Simulation summary

* L21 AlCo2Ta: r²SCAN formation enthalpy -0.50 eV atom⁻¹